Task: estimate the r2SCAN meta-GGA result for an In atom (bonded to 5 O; 3.66 Å from the defect) at an O vacancy (charge 0; the missing O was bonded to 1 In and 2 Ga; nearest metals Ga at 1.4 Å, Ga at 1.5 Å, In at 2.3 Å, In at 3.3 Å and In at 3.7 Å) in amorphous InGaZnO4 (cooled at 270 K/ps) (remark: such values missed their lab check, which had only other elements; a learned potential made the glass; includes a lasting rearrangement of the glass).
Answer: C_Q(¹¹⁵In) 230 MHz and electric-field-gradient (EFG) asymmetry η 0.53